amorphous Ga-Zn oxide (Ga:Zn = 5:1), O atom (bonded to 3 Ga at 1.82 to 1.97 Å), defect-free, quenched sample 2 | r²SCAN with semicore states (remark: such values missed their lab check; a learned potential made the glass) | ¹⁷O C_Q: 4.90 MHz
amorphous InGaZnO4 of low density (4.75 g/cm³), O atom (bonded to 2 Ga and 1 Zn; 2.67 Å from the defect) at interstitial H (charge +1; as a hydroxyl; nearest metals In at 2.6 Å, In at 2.6 Å, Ga at 2.8 Å, Zn at 3.4 Å and In at 3.5 Å) | HSE06 on r²SCAN geometries (remark: such values missed their lab check; a learned potential made the glass) | ¹⁷O C_Q: 5.31 MHz
a-InGaZnO (In:Ga:Zn = 4:2:3), O atom (bonded to 1 In and 3 Zn at 2.00 to 2.08 Å), non-defective cell, melt-quench realization 5 | r²SCAN (remark: such values missed their lab check; a learned potential made the glass) | ¹⁷O C_Q: -2.02 MHz | electric field gradient asymmetry parameter: 0.84
a-InGaZnO (In:Ga:Zn = 1:2:1), O atom (bonded to 3 In; 3.29 Å from the defect) at an O vacancy (charge +2; the missing O was bonded to 1 In and 2 Ga; nearest metals Ga at 2.0 Å, In at 2.4 Å, Ga at 2.6 Å, Zn at 2.6 Å and In at 3.2 Å) | LAK on r²SCAN geometries (remark: such values missed their lab check; a learned potential made the glass; includes a lasting rearrangement of the glass) | ¹⁷O C_Q: 4.23 MHz
amorphous Ga₂O₃ (a-Ga₂O₃), O atom (bonded to 3 Ga; 2.91 Å from the defect) at an O vacancy (charge 0; the missing O was bonded to 3 Ga; nearest metals Ga at 1.5 Å, Ga at 1.6 Å, Ga at 2.2 Å, Ga at 3.4 Å and Ga at 3.5 Å) | LAK on r²SCAN geometries (remark: such values missed their lab check; a learned potential made the glass) | ¹⁷O C_Q: 5.02 MHz
a-InGaZnO (In:Ga:Zn = 2:1:2), O atom (bonded to 4 In at 2.12 to 2.25 Å), non-defective cell, melt-quench realization 1 | HSE06 on r²SCAN geometries (remark: such values missed their lab check; a learned potential made the glass) | ¹⁷O C_Q: 1.30 MHz
a-InGaZnO (In:Ga:Zn = 2:1:1), O atom (bonded to 4 In; 3.49 Å from the defect) at interstitial H (charge -1; as a hydroxyl; nearest metals Ga at 2.4 Å, In at 2.7 Å, In at 2.7 Å, In at 2.8 Å and In at 2.8 Å) | r²SCAN (remark: such values missed their lab check; a learned potential made the glass; metals trap two of the electrons, and in HSE06 such forms are almost never as stable as charge +1; the sign means little, as η is near 1) | ¹⁷O C_Q: 1.85 MHz | electric field gradient asymmetry parameter: 0.99
a-InGaZnO (In:Ga:Zn = 1:1:2), O atom (bonded to 1 In, 1 Ga and 1 Zn at 1.82 to 2.19 Å), non-defective cell, melt-quench realization 5 | r²SCAN (remark: such values missed their lab check; a learned potential made the glass) | ¹⁷O C_Q: 4.64 MHz | electric field gradient asymmetry parameter: 0.68
amorphous In-Ga oxide (In:Ga = 1:5), O atom (bonded to 3 Ga; 3.22 Å from the defect) at an O vacancy holding one H (charge -1; as H on metal; the missing O was bonded to 1 In and 3 Ga; nearest metals Ga at 1.5 Å, Ga at 2.1 Å, Ga at 2.1 Å, In at 2.3 Å and In at 3.5 Å) | r²SCAN (remark: such values missed their lab check; a learned potential made the glass; metals trap two of the electrons, and in HSE06 such forms are almost never as stable as charge +1) | ¹⁷O C_Q: 5.50 MHz | electric field gradient asymmetry parameter: 0.38
a-InGaZnO (In:Ga:Zn = 10:1:1), O atom (bonded to 3 In; 3.69 Å from the defect) at an O vacancy (charge 0; the missing O was bonded to 3 In; nearest metals In at 1.4 Å, In at 2.1 Å, In at 2.2 Å, In at 3.2 Å and In at 3.6 Å) | r²SCAN (remark: such values missed their lab check; a learned potential made the glass) | ¹⁷O C_Q: 4.27 MHz | electric field gradient asymmetry parameter: 0.24
a-InGaZnO (In:Ga:Zn = 1:3:2), O atom (bonded to 1 Ga and 3 Zn; 2.30 Å from the defect) at interstitial H (charge +1; as a hydroxyl; nearest metals Ga at 2.3 Å, Zn at 2.4 Å, Zn at 2.7 Å, Zn at 2.7 Å and Ga at 3.2 Å) | HSE06 on r²SCAN geometries (remark: such values missed their lab check; a learned potential made the glass) | ¹⁷O C_Q: 2.78 MHz
amorphous In-Ga-Zn oxide (In:Ga:Zn = 5:1:3), O atom (bonded to 1 Ga and 2 Zn; 3.67 Å from the defect) at an O vacancy (charge 0; the missing O was bonded to 2 In and 2 Zn; nearest metals Zn at 1.7 Å, Zn at 1.8 Å, In at 2.4 Å, In at 2.7 Å and Zn at 2.7 Å) | LAK on r²SCAN geometries (remark: such values missed their lab check; a learned potential made the glass) | ¹⁷O C_Q: 4.05 MHz
a-InGaZnO (In:Ga:Zn = 3:1:2), O atom (bonded to 2 In and 1 Ga; 3.24 Å from the defect) at an O vacancy holding one H (charge -1; as H on metal; the missing O was bonded to 2 In and 1 Ga; nearest metals In at 2.0 Å, In at 2.3 Å, Ga at 2.4 Å, Ga at 3.0 Å and Zn at 3.5 Å) | HSE06 on r²SCAN geometries (remark: such values missed their lab check; a learned potential made the glass; metals trap two of the electrons, and in HSE06 such forms are almost never as stable as charge +1) | ¹⁷O C_Q: 6.71 MHz
a-InGaZnO (In:Ga:Zn = 2:2:1), O atom (neighbours Ga at 1.93 Å (which has 6 O), In at 2.14 Å (6 O), In at 2.17 Å (5 O), In at 2.27 Å (6 O); 2.45 Å from the defect) at interstitial H (charge -1; as H on metal; nearest metals Zn at 1.9 Å, In at 1.9 Å, In at 2.1 Å, In at 3.2 Å and In at 3.3 Å) | LAK on r²SCAN geometries (remark: such values missed their lab check; a learned potential made the glass; usually not the lowest form at this charge) | ¹⁷O C_Q: 1.32 MHz | electric field gradient asymmetry parameter: 0.53
a-GaZnO (Ga:Zn = 1:2), O atom (bonded to 1 Ga and 2 Zn; 2.86 Å from the defect) at an O vacancy holding one H (charge -1; as H on metal; the missing O was bonded to 2 Ga and 1 Zn; nearest metals Ga at 1.6 Å, Ga at 1.7 Å, Zn at 2.1 Å, Zn at 2.6 Å and Zn at 3.5 Å) | LAK on r²SCAN geometries (remark: such values missed their lab check; a learned potential made the glass; metals trap two of the electrons, and in HSE06 such forms are almost never as stable as charge +1) | ¹⁷O C_Q: 4.78 MHz
a-InGaZnO (In:Ga:Zn = 5:1:6), O atom (bonded to 1 In, 1 Ga and 2 Zn; 2.72 Å from the defect) at an O vacancy holding one H (charge -1; as H on metal; the missing O was bonded to 2 In and 2 Zn; nearest metals Zn at 2.0 Å, Zn at 2.1 Å, In at 2.1 Å, In at 2.3 Å and In at 3.7 Å) | r²SCAN (remark: such values missed their lab check; a learned potential made the glass; metals trap two of the electrons, and in HSE06 such forms are almost never as stable as charge +1; includes a lasting rearrangement of the glass) | ¹⁷O C_Q: 1.45 MHz | electric field gradient asymmetry parameter: 0.62
a-InGaZnO (In:Ga:Zn = 4:1:1), O atom (bonded to 4 In; 3.29 Å from the defect) at an O vacancy (charge 0; the missing O was bonded to 3 In and 1 Ga; nearest metals Ga at 1.5 Å, In at 1.8 Å, In at 2.3 Å, In at 2.8 Å and In at 3.8 Å) | r²SCAN (remark: such values missed their lab check; a learned potential made the glass) | ¹⁷O C_Q: -2.17 MHz | electric field gradient asymmetry parameter: 0.54
a-InGaZnO (In:Ga:Zn = 1:1:4), O atom (bonded to 1 Ga and 3 Zn; 2.92 Å from the defect) at an O vacancy holding two H (charge 0; as two H on metals; the missing O was bonded to 2 Ga and 1 Zn; nearest metals Zn at 1.9 Å, Ga at 1.9 Å, Ga at 2.1 Å, Ga at 3.0 Å and Ga at 3.1 Å) | HSE06 on r²SCAN geometries (remark: such values missed their lab check; a learned potential made the glass; includes a lasting rearrangement of the glass) | ¹⁷O C_Q: -3.83 MHz
a-InGaZnO (In:Ga:Zn = 1:4:1), O atom (bonded to 2 In and 2 Ga; 2.46 Å from the defect) at an O vacancy (charge 0; the missing O was bonded to 1 In and 2 Ga; nearest metals Ga at 1.3 Å, Ga at 1.7 Å, In at 2.5 Å, Ga at 3.1 Å and Ga at 3.4 Å) | HSE06 on r²SCAN geometries (remark: such values missed their lab check; a learned potential made the glass) | ¹⁷O C_Q: -2.68 MHz
a-GaZnO (Ga:Zn = 1:1), O atom (neighbours Ga at 1.85 Å (which has 4 O), Ga at 1.87 Å (4 O), Zn at 2.00 Å (3 O), Zn at 2.43 Å (4 O); 3.48 Å from the defect) at an O vacancy (charge 0; the missing O was bonded to 2 Ga and 1 Zn; nearest metals Ga at 1.4 Å, Zn at 1.8 Å, Ga at 2.1 Å, Ga at 3.3 Å and Zn at 3.3 Å) | LAK on r²SCAN geometries (remark: such values missed their lab check; a learned potential made the glass; the sign means little, as η is near 1) | ¹⁷O C_Q: 3.18 MHz | electric field gradient asymmetry parameter: 0.89
amorphous In-Zn oxide (In:Zn = 5:1), O atom (bonded to 3 In; 1.74 Å from the defect) at interstitial H (charge +1; as a hydroxyl; nearest metals In at 2.6 Å, In at 2.7 Å, In at 2.7 Å, In at 2.8 Å and In at 3.0 Å) | HSE06 on r²SCAN geometries (remark: such values missed their lab check; a learned potential made the glass; the sign means little, as η is near 1) | ¹⁷O C_Q: 4.05 MHz
amorphous In2O3, O atom (of a hydroxyl; neighbours In at 2.18 Å (which has 5 O), In at 2.20 Å (6 O), In at 2.25 Å (5 O); H at 0.972 Å; 0.97 Å from the defect) at interstitial H (charge +1; as a hydroxyl; nearest metals In at 2.6 Å, In at 2.6 Å, In at 2.7 Å, In at 3.1 Å and In at 3.3 Å) | HSE06 on r²SCAN geometries (remark: such values missed their lab check; a learned potential made the glass) | ¹⁷O C_Q: -6.30 MHz | electric field gradient asymmetry parameter: 0.54